DFT results

- ScPt2Sn [P63/mmc], neutral interstitial Pt, supercell of 32 atoms: HSE density of electronic states g(E) within roughly 0.4 eV on either side of the Fermi level 0.304 states/eV per atom
- Al5N2PSb2 [Imm2]: GGA-PBEsol V/N 17 Å3/atom
- Hf3Zr14WP18 [C2]: r²SCAN density of electronic states g(E) within roughly 0.4 eV on either side of the Fermi level 0.498 states/eV per atom
- Li2AgTlCl6 [R3], substitutional In on the Tl site, substituted fraction x = 1/4: GGA-PBEsol substitutional energy -1.7 eV
- ZnCr2SnO6 [R3]: PBEsol+DMFT maximum dynamically screened moment of a d shell in the paramagnetic state 2.933 μ_B, maximum equal-time d-shell moment 3.065 μ_B
- (110) W2Mo surface [I4/mmm], film thickness 11.1 Å: r²SCAN average nearest-neighbor distance 2.675 angstrom, z_max − z_min of the slab's atomic positions 8.827 angstrom, separation of the closest pair of atoms 2.655 angstrom
- (100) CrAl4 surface [I4/m], film thickness 9.7 Å: r²SCAN (remark: doubtful) work function 4.6 eV
- Mg2Au2Ag3 [C2/m], (001) surface, 12.9 Å film: AM05 calculated band gap 0.0 eV
- enargite-type Cu3PSe4, substitutional Hg on the Cu site (site 1 of 2), substituted fraction x = 1/12: HSE (remark: doubtful: it includes the strain energy of another functional's geometry) substitutional energy 1.5 eV
- (010) CsK2Cl3 surface [Immm], film thickness 9.8 Å: GGA-PBEsol ionisation energy 6.0 eV
- Hf2Sb [I4/mmm], (001) surface, 14.2 Å film: HLE17 work function 4.2 eV
- MgAu2AgAl2 [P-3m1]: PET-MAD-S 1.6 (machine-learned potential) elastic constant C44 22.68 GPa, νH 0.348, longitudinal acoustic velocity (polycrystalline average) 3.835 km s⁻¹, transverse acoustic velocity vT in polycrystalline form 1.850 km s⁻¹, θD from elastic constants 241.4 K
- Zn7SeTe6 [R3m], substitutional As on the Te site (site 4 of 6), substituted fraction x = 1/18: HSE calculated largest gap near EF 1.542 eV, calculated energy gap between occupied and unoccupied states 0.000 eV
- Hf5Pt3 [P63/mcm], neutral Pt vacancy, supercell of 32 atoms: MS-PBEl density of electronic states g(E) within roughly 0.4 eV on either side of the Fermi level 0.894 states/eV per atom
- (110) CrIrAl2 surface [Fm-3m], film thickness 4.2 Å: GGA-PBEsol surface energy σ 2.1 J m-2
- Ti5Si [Cmmm]: vdW-DF-cx (remark: doubtful: it includes the strain energy of another functional's geometry) formation energy -0.3 eV/atom
- ordered Sn0.5Ge0.25Si0.25 [P-6m2], substitutional Sb on the Si site, substituted fraction x = 1/8: HSE (remark: doubtful) density of electronic states g(E) within roughly 0.4 eV on either side of the Fermi level 0.167 states/eV per atom
- RuZnSn4 [I4/mcm], substitutional Ag on the Ru site, substituted fraction x = 1/4: HSE density of electronic states g(E) within roughly 0.4 eV on either side of the Fermi level 0.353 states/eV per atom
- Hf3ZrN [Pm-3m]: MS-B86bl density of electronic states g(E) within roughly 0.4 eV on either side of the Fermi level 0.819 states/eV per atom
- Pd8Cu2In [C2/m]: SOGGA (remark: doubtful: it includes the strain energy of another functional's geometry) formation energy -0.2 eV/atom
- CTGS (Ca3Ga3Si2TaO14), substitutional Cl on the O site (next to 1 Ga and 1 Si), substituted fraction x = 1/28: r2SCAN+D3(BJ) substitutional energy 5.2 eV
- CdHg4Se2Te3 [I-4m2], (100) surface, 6.8 Å film: AM05 surface energy σ 0.2 J m-2
- Hf6PtBi [Pm-3]: r²SCAN unit-cell edge length a 5.502 angstrom
- Sr2CuSb [I4/mmm]: r²SCAN arithmetic mean of the Voigt and Reuss shear moduli 22.95 GPa, modulus of elasticity (Hill average) 57.05 GPa, elastic constant C11 66.64 GPa, elastic constant C12 28.29 GPa, elastic constant C13 16.69 GPa, elastic constant C33 76.52 GPa